DFT results

ZnHg<sub>2</sub>Nb<sub>6</sub> (I4/mmm) was studied in r2SCAN+rVV10, where its rigidity modulus equals 49 GPa and its E equals 131 GPa.
TiLaSbO<sub>6</sub> (P312) was studied in r²SCAN, where its ΔE<sub>f</sub> equals -2.84 eV atom⁻¹.
MnLi<sub>14</sub>N<sub>5</sub> (Cmmm) was studied in PBE0, where its volumetric mass density equals 1.69 g/cm³ and its formation energy with respect to competing phases equals 12 meV per atom.
Mo<sub>10</sub>Ti<sub>3</sub>KS<sub>26</sub> (Pm) was studied in r²SCAN, where its bulk modulus equals 25 GPa.
Within r2SCAN+rVV10, Sn<sub>2</sub>Hf<sub>6</sub>C<sub>5</sub> (R-3m) is found to have a net spin moment of 0.00 μ_B/atom.
Within r²SCAN, Al<sub>2</sub>Si<sub>2</sub>Se<sub>7</sub> (C2) is found to have a V/N of 25.9 Å^3/atom.
Within derived from r2SCAN, and from the RPA on the lowest face (on RPBE's orbitals, with r2SCAN's relaxation), corundum (Al<sub>2</sub>O<sub>3</sub>) is found to have a RPA Griffith toughness of 1.26 MPa √m.
The (101) surface of CuMg2O3 (Immm) was studied in r2SCAN+U+rVV10, where its E<sub>surf</sub> equals 1.10 J m-2.
RhYO<sub>3</sub> (Pnma) was studied in r2SCAN+rVV10, where its volumetric mass density equals 7.04 g/cm³, its formation energy with respect to competing phases equals -52 meV per atom and its energy of cohesion equals 6.22 eV atom⁻¹.
GaScO<sub>3</sub> (R-3) was studied in HSE06, where its calculated electronic band gap equals 6.20 eV.
B on Si's site in Ca12Ga11Si12AsN36 (P1) was studied in the study of a defect (r2SCAN, against HSE06's band edges), where its dopant formation energy at mid-gap equals 0.67 eV.
Within r²SCAN, ThPo<sub>2</sub> (Pnma) is found to have a bulk modulus of 38 GPa.